Crystal & Symmetry & Case & Theory & Remark & Surface energy [J/m2] \\
\hline
MgGa2GeN4 & I-42m & (100) surface, 11.4 Å film & r2SCAN+SOC & doubtful: it includes the strain energy of another functional's geometry & 3.33 \\
IrCo2 & C2/m & (001) surface, 11.6 Å film & SevenNet-l3i5 (machine-learned potential) & - & 2.38 \\
CaCo2BP & I4mm & (100) surface, 3.6 Å film & SevenNet-l3i5 (machine-learned potential) & - & 1.78 \\
Pd$_4$AgSn & No. 12 & (100) face, 12.6 Å thick layer & hybrid DFT (HSE06) & doubtful: it includes the strain energy of another functional's geometry & 1.31 \\
FeRhS$_4$ & No. 14 & (010) face, 5.5 Å thick layer & hybrid DFT (HSE06) & doubtful: it includes the strain energy of another functional's geometry & 0.62 \\
Fe$_2$PdNi$_2$ & No. 127 & (100) face, 10.1 Å thick layer & MACE-MPA-0 (machine-learned potential) & - & 2.00 \\
BaMgZn2Ga2 & P-3m1 & (11-20) surface, 6.6 Å film & rev-vdW-DF2 & doubtful: it includes the strain energy of another functional's geometry & 0.77 \\
Li$_2$TiN$_2$ & No. 164 & (11-20) face, 7.6 Å thick layer & HSE12s & doubtful: it includes the strain energy of another functional's geometry & 1.95 \\
ordered In$_{0.5}$Al$_{1.5}$NP & No. 156 & (11-20) face, 5.3 Å thick layer & DFT (r2SCAN) & - & 0.51 \\
ordered Cd$_{0.5}$Hg$_{0.5}$Te & No. 156 & (11-20) face, 11.5 Å thick layer & hybrid DFT (HSE06) & - & 0.14 \\
CdS & No. 160 & (11-20) face, 6.2 Å thick layer & r2SCAN+D3(BJ)-ATM & - & 0.57 \\
IrAl$_3$ & No. 63 & (010) face, 9.5 Å thick layer & DFT (PBEsol) & - & 1.60 \\
Nb$_4$SnC$_2$S & No. 187 & (11-20) face, 6.5 Å thick layer & hybrid DFT (HSE06) & doubtful: it includes the strain energy of another functional's geometry & 2.16 \\
Y$_3$Te$_2$Se & No. 139 & (001) face, 9.1 Å thick layer & r2SCAN+SOC & doubtful: it includes the strain energy of another functional's geometry & 0.24 \\
Sr$_2$CdO$_3$ & No. 164 & (10-10) face, 15.4 Å thick layer & DFT-LDA & doubtful: it includes the strain energy of another functional's geometry & 1.38 \\
Pt$_3$Ni$_7$ & No. 25 & (110) face, 6.3 Å thick layer & DFT (r2SCAN) & - & 1.84 \\
SnS & No. 129 & (100) face, 10.4 Å thick layer & DFT-LDA & doubtful: it includes the strain energy of another functional's geometry & 0.44 \\
Ir$_2$CoPt & No. 99 & (110) face, 5.7 Å thick layer & PET-OMat-S (machine-learned potential) & - & 2.56 \\
Ta$_2$Mo$_3$ & No. 166 & (0001) face, 4.6 Å thick layer & DFT (PBEsol) & - & 3.58 \\
ZnInSn & F-43m & (110) surface, 9.3 Å film & MACE-MPA-0 (machine-learned potential) & - & 0.37 \\
TaMoO$_4$ & No. 109 & (110) face, 9.7 Å thick layer & MS0 & doubtful: it includes the strain energy of another functional's geometry & 1.20 \\
ZrPtPdIn & F-43m & (110) surface, 9.3 Å film & HSE12+SOC & doubtful: it includes the strain energy of another functional's geometry & 1.47 \\
Zr6GaBi2 & P-62m & (10-10) surface, 13.3 Å film & optPBE-vdW & doubtful: it includes the strain energy of another functional's geometry & 1.40 \\
Cu$_2$ZnI$_4$ & No. 121 & (101) face, 15.9 Å thick layer & PET-MAD-S 1.6 (machine-learned potential) & - & 0.13 \\